First-principles data

A N dopant on an O site in InGaO3 in R-3 was studied in r²SCAN with HSE06 band edges (remark: further charges may be stable), where its number of unpaired electrons in the +3 charge state equals 0.00, its number of unpaired electrons in the +2 charge state equals 1, its number of unpaired electrons in the 0 charge state equals 1 and its number of unpaired electrons in the -1 charge state equals 0.00. Within r²SCAN with HSE06 band edges, interstitial Se in CdBe2Se3 in Fdd2 is found to have a number of unpaired electrons in the +2 charge state of 0.00, a number of unpaired electrons in the +1 charge state of 1, a number of unpaired electrons in the 0 charge state of 0.00 and a number of unpaired electrons in the -2 charge state of 0.00. Within r²SCAN with HSE06 band edges, Si vacancy in Ag10Si3S11 in P-1 (site 2i at 0.19 0.18 0.06) (remark: further charges may be stable) is found to have a number of unpaired electrons in the +2 charge state of 0.00, a number of unpaired electrons in the 0 charge state of 0.00, a number of unpaired electrons in the -2 charge state of 0.00, a number of unpaired electrons in the -3 charge state of 1 and a number of unpaired electrons in the -4 charge state of 0.00. A H interstitial defect in zinc blende BP was studied in r²SCAN with HSE06 band edges, where its number of unpaired electrons in the +1 charge state equals 0.00, its number of unpaired electrons in the 0 charge state equals 1 and its number of unpaired electrons in the -1 charge state equals 0.00. Within r²SCAN with HSE06 band edges, a Zr dopant on a La site in tetragonal LaVO4 (remark: further charges may be stable) is found to have a number of unpaired electrons in the +1 charge state of 0.00 and a number of unpaired electrons in the 0 charge state of 1. Antisite Au on the Ba sublattice in BaAuSF in Cmme was studied in r²SCAN with HSE06 band edges (remark: further charges may be stable), where its number of unpaired electrons in the -1 charge state equals 0.00, its number of unpaired electrons in the -2 charge state equals 1 and its number of unpaired electrons in the -3 charge state equals 0.00. Mn on La's site in La3AgSiSe7 in P63 was studied in r²SCAN with HSE06 band edges (remark: further charges may be stable), where its number of unpaired electrons in the +2 charge state equals 2, its number of unpaired electrons in the 0 charge state equals 4 and its number of unpaired electrons in the -1 charge state equals 5. A Na dopant on a Ca site in CaH2P2O7 in C2/c was studied in r²SCAN with HSE06 band edges (remark: further charges may be stable), where its number of unpaired electrons in the 0 charge state equals 1 and its number of unpaired electrons in the -1 charge state equals 0.00. A Br dopant on a Se site in Rb2Pd3Se4 in Fddd was studied in r²SCAN+rVV10 with HSE06 band edges (remark: further charges may be stable), where its number of unpaired electrons in the +1 charge state equals 0.00 and its number of unpaired electrons in the 0 charge state equals 1. Co on Cu's site in Na2CuH3 in Cmce was studied in r²SCAN with HSE06 band edges, where its number of unpaired electrons in the +2 charge state equals 0.00, its number of unpaired electrons in the +1 charge state equals 1, its number of unpaired electrons in the 0 charge state equals 2 and its number of unpaired electrons in the -1 charge state equals 1. A Ti dopant on a Nb site in Sr2NbN3 in C2/c was studied in r²SCAN with HSE06 band edges, where its number of unpaired electrons in the +3 charge state equals 0.00, its number of unpaired electrons in the +2 charge state equals 1, its number of unpaired electrons in the +1 charge state equals 0.00, its number of unpaired electrons in the 0 charge state equals 1 and its number of unpaired electrons in the -1 charge state equals 0.00. A La dopant on a Sr site in Sr3AlAs3 in Cmce (16g (0.18, 0.19, 0.87)) was studied in r²SCAN+rVV10 with HSE06 band edges (remark: further charges may be stable), where its number of unpaired electrons in the +1 charge state equals 0.00 and its number of unpaired electrons in the 0 charge state equals 1. Within r²SCAN with HSE06 band edges, a H interstitial defect in 3R-CuRhO2 is found to have a number of unpaired electrons in the +1 charge state of 0.00 and a number of unpaired electrons in the 0 charge state of 1. An In dopant on a Sn site in SnO in Pmn2_1 was studied in r²SCAN+rVV10 with HSE06 band edges (remark: further charges may be stable), where its number of unpaired electrons in the 0 charge state equals 1 and its number of unpaired electrons in the -1 charge state equals 0.00. Within r²SCAN+rVV10 with HSE06 band edges, a Mg dopant on a Cu site in sulvanite-type Cu3NbTe4 (remark: further charges may be stable) is found to have a number of unpaired electrons in the +1 charge state of 0.00 and a number of unpaired electrons in the 0 charge state of 1. Within r²SCAN with HSE06 band edges, antisite Zn on the Si sublattice in orthorhombic Cu2ZnSiS4 is found to have a number of unpaired electrons in the 0 charge state of 0.00, a number of unpaired electrons in the -1 charge state of 1 and a number of unpaired electrons in the -2 charge state of 0.00.